an optimally tuned hybrid (PBE-based) run on La3AgSiS7 (space group P63) finished: tuned fraction of short-range exact exchange = 29.8 %, quadratic spread of the Wannier function used to tune the functional = 2.53 Å²
DFT-r2SCAN run on Y2ScIn (space group Cmcm) finished: density ρ = 5.15 g/cm^3, energy relative to competing phases = 26 meV/atom, cohesive energy (E_coh) = 4.02 eV/atom, total density of states (TDOS) at E_F = 0.76 per eV per atom
DFT-r2SCAN run on Fe4CoB2P (space group I4/mcm) finished: density ρ = 7.35 g/cm^3, energy relative to competing phases = 59 meV/atom, cohesive energy (E_coh) = 5.16 eV/atom, total density of states (TDOS) at E_F = 0.79 per eV per atom
DFT-r2SCAN run on Sc32AuSb31 (space group Im-3m) finished: formation energy = -0.67 eV/atom
DFT-HSE06 run on calcium metaplumbate (space group P-1) finished: computed energy gap = 1.60 eV
the study of doping limits (r2SCAN, against HSE06's band edges) run on YAP (yttrium monoaluminate) finished: E_C − E_F at the n-type doping limit = 1.705 eV, E_F − E_V at the p-type doping limit = 0.87 eV
DFT-HSE06 run on KCaSb (space group P4/nmm) finished: computed energy gap = 2.17 eV
r2SCAN+rVV10 run on rhombohedral GST427 finished: net magnetic moment μ = 0.00 μB per atom
r2SCAN+rVV10 run on BaCdBi2 (space group I4/mmm) finished: density ρ = 8.29 g/cm^3, energy relative to competing phases = -16 meV/atom, cohesive energy (E_coh) = 2.83 eV/atom, total density of states (TDOS) at E_F = 0.16 per eV per atom; vs expt.: density = 8.27 g/cm³ (SrZnBi2 type, single crystal, X-ray density, X-ray diffraction)
r2SCAN+rVV10 run on (11-1) BiInS2 surface (space group P21/m) finished: valence band maximum below the vacuum level = 5.12 eV
DFT-r2SCAN run on W4B3 (space group Pc) finished: formation energy = -0.34 eV/atom
an optimally tuned hybrid (PBE-based) run on Bi3SbO7 (space group P-1) finished: tuned fraction of short-range exact exchange = 21.3 %, quadratic spread of the Wannier function used to tune the functional = 1.09 Å²
DFT-r2SCAN run on Cd15Be8NbO24 (space group P1) finished: net magnetic moment μ = 0.00 μB per atom
DFT-r2SCAN run on ZrGa (space group Cmcm) finished: formation energy = -0.72 eV/atom
DFT-r2SCAN run on In24TaV7O56 (space group Fmm2) finished: formation energy = -2.04 eV/atom
the study of adsorption in HSE06 (starting from r2SCAN+rVV10's structures) run on (112) La2YTe4 surface (space group I-42d) finished: energy of hydrogen adsorption with the Heyd–Scuseria–Ernzerhof (HSE06) functional = -0.77 eV
DFT (LDA) run on TiGe (space group Pnma) finished: density ρ = 6.59 g/cm^3, energy relative to competing phases = 25 meV/atom, total density of states (TDOS) at E_F = 0.22 per eV per atom; vs expt.: TiGe (orthorhombic, Pmm2): density = 5.86 g/cm³
r2SCAN+U+rVV10 run on Mn3PdO8 (space group R-3m) (remark: the magnetic order is undecided) finished: net magnetic moment μ = 0.75 μB per atom
DFT-r2SCAN run on Sr24MnHf3O32 (space group Pm-3m) (remark: the magnetic order is undecided) finished: maximum local magnetic moment = 2.68 μB, volume magnetization μ_0M = 0.03 T, ferromagnetic stabilization energy relative to the lowest competing magnetic order = 0.0 meV per magnetic atom
G0W0@r2SCAN (with r2SCAN's spin-orbit coupling added) run on Al2SeO6 (space group P42/mnm) finished: computed E_g^dir (G0W0+SOC) = 4.46 eV, computed offset of the smallest direct gap above the band gap in G0W0 with SOC = 0.00 eV
r2SCAN, without spin-orbit coupling, at 300 K run on orthorhombic strontium tin oxide (space group Pnma) finished: electron effective mass for density of states calculations = 0.36 m_0, hole DOS mass = 3.74 m_0
DFT-r2SCAN run on SmRhH3 (space group Cmcm) finished: density ρ = 8.03 g/cm^3, energy relative to competing phases = -45 meV/atom, total density of states (TDOS) at E_F = 0.11 per eV per atom
DFT-r2SCAN run on Ti3P (space group P42/n) finished: net magnetic moment μ = 0.00 μB per atom
DFT-HSE06 run on Tl2ZrO3 (space group P21/m) finished: computed direct band gap = 2.44 eV